First-principles data

Manganese incorporated on the aluminum sublattice (Mn_Al) in 2H-AlN (charge 0, spin 2, about C3v symmetry, nucleus: Al with 4 N at 1.89 to 1.90 Å, 4.35 Å from the atom with the most spin, mean of 3 alike) was studied in DD-PBE0 on HSE06 geometries (remark: the isotropic part lacks core polarization), where its ²⁷Al Fermi contact coupling A_iso equals 0.04 MHz and its ²⁷Al anisotropic hyperfine constant b (A∥ = a + 2b) equals 0.25 MHz.